Simulation summary

At the r2SCAN+rVV10 level, MgCdZn2Te4 (I-4) shows an average volume per atom of 31 Å³/atom.
At the r2SCAN+rVV10 level, KVOF3 (Cm) shows a formation energy per atom of -3.1 eV atom⁻¹.
According to r2SCAN+rVV10, RbAuBr4 (P21/c) has a D_calc of 5.12 g cm⁻³, an energy above the lowest-energy combination of other phases of -26 meV per atom and a cohesive energy of 2.62 eV atom⁻¹. In experiments on RbAuBr4 (phase not stated), the density is 4.92 g/cm³ (pycnometry).
At the DFT (r2SCAN) level, NbBe₄Si (P6̄m2, no. 187) shows a formation energy per atom of -0.1 eV atom⁻¹.
According to DFT (r2SCAN), RbCoNiH₆ (Imma, no. 74) has a formation energy per atom of -0.1 eV atom⁻¹.
At the rev-vdW-DF2 level, TlAs₄O₆F (P1, no. 1) shows a net magnetization of 0.0 μ_B/atom.
According to DFT (r2SCAN), Mn₆Ir₂N (P4/mmm, no. 123) has a D_calc of 10.44 g cm⁻³, an energy above the lowest-energy combination of other phases of 17 meV per atom, a cohesive energy of 4.69 eV atom⁻¹ and a N(E_F) of 0.45 per eV per atom.
At the DFT (r2SCAN) level, MnCoAl2 (I4/mmm) (remark: the magnetic order is undecided) shows a largest site-resolved magnetic moment of 3.12 Bohr magnetons, a magnetisation μ_0M of 0.00 T, an unsigned degree of spin polarisation at E_F of 0.0 % and an E(lowest non-FM order) − E(FM) of -46 meV per magnetic atom.
At the DFT (r2SCAN) level, Mn₂BeB₅ (Cm, no. 8) shows an average volume per atom of 8 Å³/atom.
According to DFT (r2SCAN), ThCo₂Ge₂ (I4/mmm, no. 139) has a calculated band-gap energy of 0.0 eV.
At the r2SCAN+U+rVV10 fit to orders level, VF4 (Cmce) shows a magnon bandwidth from energy mapping of 33 meV, a Weiss temperature θ from a fit to spin-configuration energies of -67 K and a magnon speed from a fit to the energies of magnetic configurations of 13.5 km s⁻¹.
At the DFT (r2SCAN) level, BaYCuSe₃ (Cmcm, no. 63) shows a formation energy per atom of -1.8 eV atom⁻¹.